Compound; Case; Theory; Remark; Result
In on Si's site near the interface of amorphous SiO2 on amorphous InGaZnO4; 1.4 Å into the amorphous SiO2 from interface 1, at a site bonded to 4 O, Fermi level at the VBM of amorphous InGaZnO4, against tetragonal In and Si; HISS; "one site in one model; a hybrid's energy for a metal is a doubtful reference; not checked against measurements"; "E^f (q = +1) 7.25 eV; E^f (q = 0) 7.97 eV; E^f (q = -1) 8.96 eV"
Cu(cyclo[CCH2CH2CHCHCH2CH2CH]) adsorbed on Al/Cu-terminated θ-CuAl2(101); -; optB88-vdW//rev-vdW-DF2; the same calculation in rev-vdW-DF2 missed its lab check; formation energy, ΔE_form, using solid Cu, CH4 gas and H2 gas as references 7.69 eV
near-interface V_O, amorphous Al2O3 on 1L MoS2; interface 2, 3.8 Å into a-Al2O3, site CN = 3 (Al), εF at VBM of ML-MoS2, μ set by the O2 molecule; HISS; "one site in one model; a nearby site is lower; a lower state of another sort isn't counted; not converged with the cell's size; a lower structure may be missing; not checked against measurements"; E^f (q = +2) 1.81 eV
C vacancy near the 4H-SiC/nitrided SiO2 interface, polar faces; 3.2 Å into the 4H-SiC from interface 2, the C face, (000-1), of 4H-SiC against nitrided SiO2, at a site bonded to 4 Si, Fermi level at the VBM of 4H-SiC, against graphite; HISS; "one site in one model; includes a wider rearrangement of the stack; the carrier is trapped on other atoms nearby; involves a charge that breaks a bond of the interface's own; not checked against measurements"; "E^f (q = +1) 2.13 eV; E^f (q = 0) 3.81 eV"